Q: What does the study of adsorption in BEEF-vdW (on RPBE's structures) give for the (100) As1 Co1 Ge1 surface (P2₁/c, no. 14)?
A: The σ_BEEF-vdW(ΔE_ads(H)) is 0.09 eV, the σ_BEEF-vdW(ΔE_ads(S)) is 0.08 eV and the BEEF-vdW error estimate for the adsorption energy of hydrogen relative to that of sulfur is 0.11 eV.

Q: What does DFT-r2SCAN give for Au19 P16 Pb1 Pd1 Sb4 Tl9 (Pm, no. 6)?
A: The calculated density is 9.78 g/cc, the cohesive energy is 3.26 eV atom⁻¹ and the N(E_F) is 0.242 per eV per atom.

Q: What does DFT-r2SCAN give for a He interstitial in As3 Ge1 Rh6 (P-6m2, no. 187)?
A: The change in total magnetization of the cell upon insertion of one He atom is 0.00 μ_B.

Q: What does r2SCAN+D4 give for rhombohedral arsenic telluride?
A: The calculated density is 6.20 g/cc and the ΔE vs. competing phases is 19 meV/atom.
Experimentally, As2Te3 (C2/m) has a density of 6 g/cm³ (300 K).